rev-vdW-DF2 predicts that the band of the symmetric N-H stretch of weakly hydrogen-bonded NH2 bonded to Si (one mode per cell) at the reacting site after the step N-H* + N-Hf(NH2)3* → (N)2Hf(NH2)2* + NH3 (earlier: HfCl4 binds at N-H and loses Cl as HCl, then NH3 replaces the grafted group's Cl with NH2, releasing HCl (three times)) on NH2/NH-terminated β-Si3N4(0001) (6.0 NH2 nm⁻², 6.0 NH nm⁻²) (computational cell 1.5 nm² in area) (remark: the product may have lower forms) has a mean length of the stretching bonds of 1.020 Å.
r2SCAN+rVV10 gives the band of the antisymmetric C-H stretch of CH2 bonded to C and N (2 modes per cell) at the reacting site after the step O-H* + SiMe3(NEt2) → O-SiMe2(NEt2)* + CH4 on amorphous SiO2 with 4.1 OH/nm² (computational cell 1.5 nm² in area) (remark: one small patch, and a learned potential made the glass; the product may have lower forms) a mean length of the stretching bonds of 1.096 Å and a Cartesian force constant between the bond's two atoms (along the bond) of 29.0 eV/Å².
DFT (PBEsol) predicts that the band of the C-O stretch of CO bonded to Ni and Ru (2 modes per cell) at the reacting site after the step Ni(CO)4 → Ni(CO)3* + CO* on bare Ru(0001) (1.0 nm² cell) (remark: the product may have lower forms) has a mean length of the stretching bonds of 1.175 Å.
rev-vdW-DF2 predicts that the band of the O-H stretch of hydrogen-bonded OH bonded to two Hf (the lower in wavenumber of 2 such; one mode per cell) at the reacting site before the step O-H* + O-MoO2Cl* → (O)2MoO2* + HCl (earlier: MoO2Cl2 binds at O-H and loses Cl as HCl) on hydroxylated monoclinic HfO2(-111), with 2.3 terminal OH and 2.3 bridging OH per nm² (1.3 nm² cell) (remark: other bonds also changed, which the equation doesn't show) has a mean length of the stretching bonds of 1.005 Å.
DFT (PBEsol) predicts that the band of the antisymmetric Si-C stretch of CH3 bonded to Si (mixed with the rock of CH3 bonded to Si; the lower in wavenumber of 2 such; 2 modes per cell) at the reacting site after the step SiMe3Cl → SiMe3* + Cl* on bare TiN(100) (1.2 nm² cell) (remark: the product may have lower forms) has a mean length of the stretching bonds of 1.886 Å.
DFT (PBEsol) gives the band of the O-H stretch of weakly hydrogen-bonded OH bonded to two Zn (one mode per cell) at the reacting site after the step O-H* + HfCl4 → O-HfCl3* + HCl on amorphous InGaZnO4 with 6.9 OH/nm² (computational cell 1.2 nm² in area) (remark: one small patch, and a learned potential made the glass; the product may have lower forms) a mean length of the stretching bonds of 0.981 Å.
DFT (PBEsol) predicts that the band of the S-C stretch of CH2 bonded to C and S (one mode per cell) at the reacting site after the step EtSH → SEt* + H* (EtSH dissociates at a bond to H) on clean Mo(110) surface (computational cell 1.1 nm² in area) (remark: the product may have lower forms) has a mean length of the stretching bonds of 1.844 Å.
r2SCAN+rVV10 gives the band of the Ge-Si stretch of SiH3 bonded to Ge (one mode per cell) at the reacting site after the step SiH4(g) → SiH3* + H* (at the two atoms of one dimer (bare Ge and bare Ge)) on otherwise Cl-passivated Ge(001)-(2×1) surface (computational cell 2.6 nm² in area) (remark: the product may have lower forms) a mean length of the stretching bonds of 2.397 Å and a Cartesian force constant between the bond's two atoms (along the bond) of 8.0 eV/Å².
DFT (PBEsol) gives the band of the W-Cl stretch of Cl bonded to W (one mode per cell) at the reacting site after the step WCl5 → WCl4* + Cl* on clean Rh(111) surface (computational cell 1.0 nm² in area) (remark: the product may have lower forms) a mean length of the stretching bonds of 2.277 Å.
r2SCAN+rVV10 gives the band of the O-H stretch of weakly hydrogen-bonded OH bonded to Al (one mode per cell) at the reacting site after the step O-H* + MoO2Cl2 → O-MoO2Cl* + HCl on AlN(10-10), with one OH on each top Al and one H on each top N (0.9 nm² cell) (remark: the product may have lower forms) a mean length of the stretching bonds of 0.964 Å, a Cartesian force constant between the bond's two atoms (along the bond) of 48.8 eV/Å² and a hydrogen-bond length from H to O of 2.53 Å.
r2SCAN+rVV10 predicts that the band of the antisymmetric C-H stretch of CH3 bonded to C (the higher in wavenumber of 2 such; 4 modes per cell) at the reacting site after the step Si-H* + Ir(acac)3 → Si-Ir(acac)2* + Hacac on Si(100)-(2×1), with one H on each dimer atom (1.2 nm² cell) (remark: the product may have lower forms) has a mean length of the stretching bonds of 1.090 Å and a Cartesian force constant between the bond's two atoms (along the bond) of 30.7 eV/Å².